First-principles data

formula, space group, system, method, result
orthorhombic ordered Sr0.5Ca0.5Ga2O4, "Imm2, orthorhombic", -, r2SCAN, mass per unit volume 4.70 g/cm³; decomposition energy ΔEd (compound minus competing phases) 12 meV/atom; E_coh 5.16 eV/atom
trigonal AlSiTe3, "P-31m, trigonal", -, r2SCAN+rVV10, mass per unit volume 4.99 g/cm³; decomposition energy ΔEd (compound minus competing phases) -15 meV/atom; E_coh 3.54 eV/atom
CuScS2, P3m1, -, r2SCAN, mass per unit volume 3.96 g/cm³; decomposition energy ΔEd (compound minus competing phases) -30 meV/atom; E_coh 4.95 eV/atom
Li2CdGeS4, Pmn21, -, r2SCAN, mass per unit volume 3.18 g/cm³; decomposition energy ΔEd (compound minus competing phases) -10 meV/atom; E_coh 3.49 eV/atom
Sr2W2N5, Ima2, -, r2SCAN, mass per unit volume 7.75 g/cm³; decomposition energy ΔEd (compound minus competing phases) 49 meV/atom; E_coh 5.75 eV/atom; density of states at the Fermi energy 0.33 per eV per atom
BaY2CoO5, Imm2, -, r2SCAN+U, mass per unit volume 6.05 g/cm³
monoclinic Mo5Cr11, "Pm, monoclinic", ISPIN = 1, r2SCAN+rVV10, mass per unit volume 8.59 g/cm³; E_coh 4.18 eV/atom; density of states at the Fermi energy 0.559 per eV per atom
cubic CuRh2Se4, "Fd-3m, cubic", -, r2SCAN+rVV10, mass per unit volume 7.20 g/cm³; decomposition energy ΔEd (compound minus competing phases) -27 meV/atom; E_coh 4.27 eV/atom; density of states at the Fermi energy 0.74 per eV per atom
NdCu3Fe4O12, Im-3, -, r2SCAN, mass per unit volume 6.36 g/cm³; decomposition energy ΔEd (compound minus competing phases) -9 meV/atom; density of states at the Fermi energy 0.16 per eV per atom
orthorhombic Ta2SbS10, "P2_12_12, orthorhombic", -, r2SCAN+D4, mass per unit volume 3.66 g/cm³; decomposition energy ΔEd (compound minus competing phases) 120 meV/atom
rhombohedral Bi2MgSnO6, "R3, rhombohedral", -, r2SCAN, mass per unit volume 8.17 g/cm³; decomposition energy ΔEd (compound minus competing phases) 31 meV/atom; E_coh 4.44 eV/atom
orthorhombic sodium trichloromercurate, "Pnma, orthorhombic", -, r2SCAN+rVV10, mass per unit volume 4.24 g/cm³; decomposition energy ΔEd (compound minus competing phases) 46 meV/atom; E_coh 2.48 eV/atom
hexagonal CaNi2Si, "P6_3/mmc, hexagonal", -, r2SCAN, mass per unit volume 4.61 g/cm³; decomposition energy ΔEd (compound minus competing phases) -29 meV/atom; E_coh 4.56 eV/atom; density of states at the Fermi energy 0.54 per eV per atom
rhombohedral ordered In1.5Ga0.5O3, "R-3, rhombohedral", -, r2SCAN+rVV10, mass per unit volume 7.00 g/cm³; decomposition energy ΔEd (compound minus competing phases) 18 meV/atom; E_coh 4.76 eV/atom
tetragonal AgCuZnSnTe4, "I-4, tetragonal", -, r2SCAN, mass per unit volume 5.92 g/cm³; decomposition energy ΔEd (compound minus competing phases) 10 meV/atom; E_coh 2.84 eV/atom
LiLaTiO4, P4/nmm, -, HSE06, mass per unit volume 5.02 g/cm³